We ran GGA-PBEsol on HfSn3O8 [Cm] and found that its computed widest gap near the Fermi level is 2.292 eV and its computed gap between filled and empty levels is 2.292 eV.